cubic HfZrZn<sub>4</sub> [F-43m], Al<sub>Zn</sub>, sublattice concentration 1/16 by r2SCAN → a-axis length 7.322 Å, average distance from the dopant site to its 6 nearest neighbors 2.609 Å, relative change in volume per atom 0.370 %
In4As3Sb [P-4m2], S substituting for As (site 2 of 2), 1 in 12 by r2SCAN → a-axis length 4.445 Å, lattice parameter c 12.26 Å, average distance from the dopant site to its 4 nearest neighbors 2.696 Å, relative change in volume per atom 0.170 %